DFT results

a-Si3N4 with 4.3 NH2/nm² and 4.3 NH/nm², reaction [C4H11N]* + MoO2Cl2 → [C4H11N]·MoO2Cl2 at a full inhibitor layer of butylamine (bound by BuNH2 → C4H11N*; 1.7 per nm²), supercell area 1.16 nm², p_gas = 10 Pa / transition-state theory on rev-vdW-DF2//r²SCAN+rVV10 (remark: not checked against measurements; an unconfirmed saddle; its edge-sharing tetrahedra may be unusually reactive; one patch of a glass that a learned potential made; the slab has a lower form; with estimated vibrations) / activation energy of the reaction from the adsorbed state, from the local Arrhenius slope at 400 °C 0.79 eV / log10 of the forward rate constant from the adsorbed state (s⁻¹) at 400 °C 7.3 / log10(k_−1/s⁻¹) for the reverse step at 400 °C 9.5 / log10 of the reaction probability at 400 °C 0.0
clean Ru(0001) surface, reaction Zr(NMe2)4 → C8H23N4Zr* + H* (by C-H scission; Zr(NMe2)4 = tetrakis(dimethylamido)zirconium), supercell area 1.01 nm², p_gas = 10 Pa / transition-state theory on rev-vdW-DF2//r²SCAN+rVV10 (remark: this method missed its lab check on sticking probabilities; crowded by its periodic images) / activation energy of the reaction from the adsorbed state, from the local Arrhenius slope at 250 °C 0.29 eV / log10 of the forward rate constant from the adsorbed state (s⁻¹) at 250 °C 10.4 / log10(k_−1/s⁻¹) for the reverse step at 250 °C 4.8 / log10 of the reaction probability at 250 °C 0.0
a-HfO2 slab with 6.7 surface OH per nm², reaction C3H9OSi* + H2 → C3H10OSi + H* at a full inhibitor layer of (dimethylamino)trimethylsilane (bound by SiMe3(NMe2) + H* → SiC3H9* + C2H7N; 2.5 per nm²), supercell area 1.19 nm², p_gas = 10 Pa / transition-state theory on ωB97M-V//r²SCAN+rVV10 (remark: r2SCAN+rVV10 missed its lab check on layers' densities and losses; one patch of a glass that a learned potential made) / activation energy of the reaction from the adsorbed state, from the local Arrhenius slope at 250 °C 1.74 eV / log10 of the forward rate constant from the adsorbed state (s⁻¹) at 250 °C -6.5 / log10(k_−1/s⁻¹) for the reverse step at 250 °C 12.1 / log10 of the reaction probability at 250 °C -19.3
TiN(111) with a full monolayer of O at the next-layer N lattice sites and 1/3 ML H bonded to O, reaction O-H* + RuCp2 → O-Ru(C5H5)* + CpH (RuCp2 = bis(cyclopentadienyl)ruthenium), supercell area 0.93 nm², p_gas = 10 Pa / transition-state theory on rev-vdW-DF2//r²SCAN+rVV10 (remark: this method missed its lab check on sticking probabilities; the path was followed in a higher electronic state) / activation energy of the reaction from the adsorbed state, from the local Arrhenius slope at 250 °C 2.30 eV / log10 of the forward rate constant from the adsorbed state (s⁻¹) at 250 °C -9.1 / log10(k_−1/s⁻¹) for the reverse step at 250 °C 9.5 / log10 of the reaction probability at 250 °C -18.9
a-SiO2 slab with 4.1 surface OH per nm², reaction O-H* + Mo(NtBu)2(NMe2)2 → O-Mo(NtBu)2(NMe2)* + HNMe2 (Mo(NtBu)2(NMe2)2 = bis(tert-butylimido)bis(dimethylamido)molybdenum) at a full inhibitor layer of acetic acid (bound by AcOH + OH* → C2H3O2* + H2O; 3.4 per nm²), less one molecule per cell,, supercell area 1.45 nm², p_gas = 10 Pa / transition-state theory on HSE06-D3(BJ)//r²SCAN+rVV10 (remark: not checked against measurements; an unconfirmed saddle; one patch of a glass that a learned potential made; the slab has a lower form; with estimated vibrations) / activation energy of the reaction from the adsorbed state, from the local Arrhenius slope at 250 °C 0.10 eV / log10 of the forward rate constant from the adsorbed state (s⁻¹) at 250 °C 11.4 / log10(k_−1/s⁻¹) for the reverse step at 250 °C 11.5 / log10 of the reaction probability at 250 °C -0.1
clean W(110) surface, reaction HfCp(NMe2)3 → C11H22HfN3* + H* (by C-H scission; HfCp(NMe2)3 = (cyclopentadienyl)tris(dimethylamido)hafnium) at a full inhibitor layer of benzenethiol (bound by PhSH → C6H5* + S* + ½ H2; 2.0 per nm²), less one molecule per cell,, supercell area 1.48 nm², p_gas = 10 Pa / transition-state theory on rev-vdW-DF2//r²SCAN+rVV10 (remark: not checked against measurements; with estimated vibrations) / activation energy of the reaction from the adsorbed state, from the local Arrhenius slope at 250 °C 0.64 eV / log10 of the forward rate constant from the adsorbed state (s⁻¹) at 250 °C 6.9 / log10(k_−1/s⁻¹) for the reverse step at 250 °C 5.1 / log10 of the reaction probability at 250 °C -2.5
a-Ta2O5 slab with 4.7 surface OH per nm², reaction O-H* + HfCl4 → O-HfCl3* + HCl, supercell area 1.27 nm², p_gas = 10 Pa / transition-state theory on rev-vdW-DF2//r²SCAN+rVV10 (remark: this method missed its lab check on sticking probabilities; a lower path may exist; one patch of a glass that a learned potential made; the slab has a lower form; with estimated vibrations) / activation energy of the reaction from the adsorbed state, from the local Arrhenius slope at 250 °C 0.58 eV / log10 of the forward rate constant from the adsorbed state (s⁻¹) at 250 °C 8.0 / log10(k_−1/s⁻¹) for the reverse step at 250 °C 9.0 / log10 of the reaction probability at 250 °C 0.0
amorphous Al2O3 with 7.2 F per nm², reaction F* + aniline → NHPh* + HF, 1.11 nm² cell, gas at 10 Pa / transition-state theory on rev-vdW-DF2//r²SCAN+rVV10 (remark: this method missed its lab check on sticking probabilities; includes a rearrangement of the surface; one patch of a glass that a learned potential made; the slab has a lower form) / activation energy of the reaction from the adsorbed state, from the local Arrhenius slope at 250 °C 2.14 eV / log10 of the forward rate constant from the adsorbed state (s⁻¹) at 250 °C -7.6
amorphous TiO2 with 4.1 OH per nm², reaction C4H10O3P* + H2O → BuPO3H2 + OH* at a full inhibitor layer of butylphosphonic acid (bound by BuPO3H2 + OH* → PC4H10O3* + H2O; 3.4 per nm²), 1.46 nm² cell, gas at 10 Pa / transition-state theory on optB88-vdW//r²SCAN+rVV10 (remark: r2SCAN+rVV10 missed its lab check on layers' densities and losses; an unconfirmed saddle; one patch of a glass that a learned potential made; the products lie above the transition state; the saddle covers only an earlier part of the step; the saddle covers only part of the step; the top comes before the co-reactant splits; with estimated vibrations) / activation energy of the reaction from the adsorbed state, from the local Arrhenius slope at 250 °C 0.84 eV / log10 of the forward rate constant from the adsorbed state (s⁻¹) at 250 °C 6.7 / log10 of the reaction probability at 250 °C -14.7
Si(110) at 1 ML H coverage (one H on every top-layer Si), reaction Si-H* + aniline → Si-NHPh* + H2, supercell area 1.25 nm², p_gas = 10 Pa / transition-state theory on HSE06-D3(BJ)//r²SCAN+rVV10 (remark: r2SCAN+rVV10 missed its lab check on sticking probabilities; with estimated vibrations) / activation energy of the reaction from the adsorbed state, from the local Arrhenius slope at 250 °C 2.08 eV / log10 of the forward rate constant from the adsorbed state (s⁻¹) at 250 °C -8.6 / log10(k_−1/s⁻¹) for the reverse step at 250 °C -7.2 / log10 of the reaction probability at 250 °C -20.6
clean Mo(110) surface, reaction [C6H5N]H* + Mo(NMe2)4 → [C6H5N]Mo(NMe2)3* + HNMe2 (Mo(NMe2)4 = tetrakis(dimethylamido)molybdenum) at a full inhibitor layer of aniline (bound by aniline → C6H6N* + ½ H2; 2.6 per nm²), supercell area 1.54 nm², p_gas = 10 Pa / transition-state theory on optB88-vdW//r²SCAN+rVV10 (remark: not checked against measurements; with estimated vibrations) / activation energy of the reaction from the adsorbed state, from the local Arrhenius slope at 250 °C 1.58 eV / log10 of the forward rate constant from the adsorbed state (s⁻¹) at 250 °C -5.8 / log10(k_−1/s⁻¹) for the reverse step at 250 °C 1.6 / log10 of the reaction probability at 250 °C -16.9
amorphous WO3 with 4.1 OH per nm² (a model of tungsten's native oxide), reaction EtOH → OEt* + H* (by O-H scission; EtOH = ethanol), 1.46 nm² cell, gas at 10 Pa / transition-state theory on optB88-vdW//r²SCAN+rVV10 (remark: r2SCAN+rVV10 missed its lab check on sticking probabilities; one patch of a glass that a learned potential made; with estimated vibrations) / activation energy of the reaction from the adsorbed state, from the local Arrhenius slope at 250 °C 1.02 eV / log10 of the forward rate constant from the adsorbed state (s⁻¹) at 250 °C 3.7 / log10(k_−1/s⁻¹) for the reverse step at 250 °C 5.4 / log10 of the forward turnover frequency in s⁻¹ at 250 °C, neglecting the reverse reaction -1.1